Simulation summary

| crystal | system | theory | remark | result |
|---|---|---|---|---|
| N vacancy near the interface of SiO₂ deposited on the polar faces of GaN | in GaN, 3.2 Å from interface 2 (GaN (0001̄), N face, against SiO₂), 4 Ga neighbours | HSE06 | one site in one model; not converged with the cell's size; this method missed its lab check | thermodynamic charge transition level ε(+3/+1) referenced to the GaN valence band maximum 0.87 eV; (+3/+1) charge transition level below the CBM of GaN 2.35 eV; (+3/+1) charge transition level above the VBM of amorphous SiO₂ 1.93 eV; (+3/+1) charge transition level below the CBM of amorphous SiO₂ 5.54 eV |
| C on N's site with added H near the interface of Al2O3 on GaN(0001) | distance from interface 1 1.5 Å, within GaN, (0001) Ga-face in contact with Al₂O₃ | TASK | one site in one model; a metastable level in HSE06; its depth differs with its charge; the same calculation in HSE06 missed its lab check | thermodynamic charge transition level ε(+1/0) referenced to the GaN valence band maximum 0.00 eV |
| two-Si-coordinated N dangling bond with extra F near the interface of Si₃N₄ and the polar faces of GaN | 2.5 Å inside the a-Si₃N₄ layer, measured from interface 2 with the N-face (0001̄) of GaN | r2SCAN | one site in one model; one charge is only metastable; the glass itself may hold the carrier; a lower structure may be missing; the passivant doesn't stay bonded at the defect; the defect moves or rebonds away from this site; the same calculation in HSE06 missed its lab check | thermodynamic charge transition level ε(+2/+1) referenced to the GaN valence band maximum 0.26 eV |